DFT results

CaRhPtGe2 [I-4m2] | r2SCAN | g(EF): 0.51 per eV per atom
CaNi2Rh3 [P6/mmm] | r2SCAN | g(EF): 1.04 per eV per atom
Mg3Pd2Ag2 [C2/m] | r2SCAN | g(EF): 0.27 per eV per atom
Ni2PdPt2 [C2/m] | r2SCAN | g(EF): 0.89 per eV per atom